film of cubic titanium nitride (100) on tetragonal Rb2HgO2 (001), lattice match 2
functional: r2SCAN+rVV10
shortest distance across: 1.87 Å
interface dipole: 2.39 eV